First-principles data

Compound	Symmetry	Method	Room-temperature resistivity [uOhm cm]
Sn$_{5}$Cu$_{6}$Ho$_{3}$	Immm	DFT-r2SCAN	29.9
CuBa$_{2}$Li	P6$_{3}$/mmc	DFT-PBEsol	65.7